Computed values

| formula | symmetry | case | theory | remark | result |
|---|---|---|---|---|---|
| HfZrSnSe₆ | P3m1 | 1 GPa | PBEsol | - | change in volume -1.785 % |
| C₁₂H₁₄MnN₄O₁₄ | P-1 | 1.5 GPa | PBE0-1/3 | - | net moment 0.11 μB/atom |
| Mg₂ScPd₉ | R-3m | - | PBEsol | - | volume 16.6 Å³/atom |
| V2RhPt | P4/mmm | - | GW (G₀W₀@PBE) | - | density of states within about 0.2 eV of the Fermi level 0.787 states/eV per atom; mean Fermi velocity 4.418 10⁵ m/s |
| lithium aluminum disulfide | R-3m | - | v2-sregTM | - | hole mass (harmonic mean over directions) 0.825 m_e |
| C₇H₃F₂N | P2₁/m | - | HSE06+D3(BJ) | without LO-TO splitting | top optical phonon 3255 cm-1 |
| LaTlSe₂ | R-3m | - | PBEsol | - | bulk modulus 40 GPa |
| Zr₄Pd₄In₂BiSb | I-4 | biaxially strained by +1.5% in the (001) plane | HSE06 | - | computed smallest direct gap 0.559 eV; energy relative to the unstrained cell 5.444 meV/atom; mean in-plane stress, positive in tension 2.773 GPa |